Calculated properties

Compound & Symmetry & System & Functional & Defect's formation energy in mid-gap, under the growth that favours it [eV] & Interstitial's formation energy in mid-gap, from its element [eV] \\
\hline
AgPS & Pnma & interstitial Mg & the study of a defect (r²SCAN, against HSE06's band edges) & 3.24 & 0.21 \\